DFT results

In-doped wurtzite Al₀.₆₇Sc₀.₃₃N with In on 12.5% of cation sites (fully relaxed, single Al₂₆Sc₁₆In₆N₄₈ SQS) was studied in HSE06 hybrid DFT (remark: the same calculation in r2SCAN+rVV10 missed its lab check), where its piezoelectric coupling coefficient kt^2 equals 18.1 %. the gas-phase dissociative electron attachment e⁻ + V(O)Me3 → VMe3 + O⁻ was studied in PBE0-D3(BJ)//ωB97X-D3(BJ) (remark: not checked against measurements), where its 0 K thermochemical threshold energy equals 4.96 eV.